Formula; Space group; Theory; Result
BiLuO₆RaSr; Pc; DFT (r2SCAN); formation energy from the elements -2.62 eV per atom
intermetallic Ba₄PtIn; P2₁/m; DFT (r2SCAN); resistivity × MFP, worst axis 44.8 ×10⁻¹⁶ Ω m²
intermetallic AgGa₇; Fm3̄m; DFT (r2SCAN); "electron occupation of the 4d subshell per silver atom 9.7; DOS-weighted average of E − EF over occupied Ag 4d states -5.31 eV; electron occupation of the 4s subshell per gallium atom 1.2; DOS-weighted average of E − EF over occupied Ga 4s states -5.30 eV; electron occupation of the 4p subshell per gallium atom 1.9; DOS-weighted average of E − EF over occupied Ga 4p states -4.43 eV"
tetragonal Bi₂Pd; -; r2SCAN+rVV10; "spectral extent of optical hyperbolicity 0.00 eV; average interband dielectric loss factor ε″ over the 800–2500 nm band 21"
calcium magnesium platinum oxide Ca₂MgPtO₆; C2/m; DFT (r2SCAN); "plasma energy 1.76 eV; root-mean-square Fermi velocity 2.02 ×10⁵ m/s; product of electrical resistivity ρ and carrier mean free path λ 34.4 ×10⁻¹⁶ Ω m²; ħω_p,min 1.58 eV; highest plasma frequency ωp in any direction 1.91 eV; resistivity scaling figure of merit ρλ for the best axis 30.8 ×10⁻¹⁶ Ω m²"
intermetallic MoMn₂; Fd3̄m; DFT (r2SCAN); "volume-normalized absorption cross section of a small nanosphere in water (400–700 nm) 8.9 μm²/μm³; volume-normalized absorption cross section of a small nanosphere in water (700–1350 nm) 3.1 μm²/μm³"
BaAuScS3; P21/m; DFT (r2SCAN); "Vzz at the Ba nucleus -5.14 ×10²¹ V/m²; ηQ(Ba) 0.16; unsigned quadrupole coupling constant (QCC) of Ba 29.3 MHz; highest pure quadrupole resonance frequency of barium 14.7 MHz; Vzz at the Sc nucleus -1.84 ×10²¹ V/m²; ηQ(Sc) 0.80"
NH₄Cl (ammonium chloride); P6₃mc; hybrid DFT (HSE06); calculated band gap 6.44 eV
MnPuO4(OH)2; Cm; DFT (r2SCAN); "n-type DOS effective mass 3.0 m0; effective density of states in the conduction band at room temperature 1.3e+20 cm^-3; energy distance to the next-lowest conduction band with the same spin orientation 0.35 eV; energy separation to the opposite-spin conduction band minimum 0.88 eV; effective hole mass 1.6 m0; hole DOS effective mass 2.5 m0"
intermetallic ScCo₄Ga₈; I4/mmm; r2SCAN + spin-orbit coupling; "Co orbital moment for magnetization along the c axis 0.047 μB; orbital contribution to the Co magnetic moment with spins oriented along the a axis 0.046 μB"
intermetallic BaLaAl; Imm2; DFT (r2SCAN); V/N 40.1 Å³ per atom
potassium silver calcium bromide K₂AgCaBr₅; Cmc2₁; r2SCAN+rVV10; "effective electron mass in the a direction 0.32 m0; electron effective mass along [001] 0.36 m0; conduction-band effective mass along b 0.47 m0"